Q: What does r²SCAN give for Hf1 Zn1 (#166)?
A: The maximum local magnetic moment is 0.62 Bohr magnetons, the μ$_{0M}$ is 0.00 T, the modulus of the electron spin polarization P(E$_{F}$) is 0.00 % and the energetic preference for ferromagnetism over the lowest-lying alternative ordering is -17 meV per magnetic atom.

Task: estimate the r²SCAN result for Mg22 Sc1 Tb6 (#160).
Answer: bulk modulus B$_{0}$ 43 GPa